First-principles data

Calculations on SrCdOS [P6₃mc, hexagonal] (at T = 300 K) with r²SCAN yield a median mean free path of heat carriers of 23 nm, a median heat-carrier speed of 2.3 km/s and a median lifetime of the phonons responsible for heat conduction of 10 ps. With r2SCAN+U, we obtain for Ni₅O₈ [C2/m, monoclinic] (at T = 600 K) a median mean free path of heat carriers of 50 nm, a median heat-carrier speed of 3.9 km/s and a median lifetime of the phonons responsible for heat conduction of 11 ps.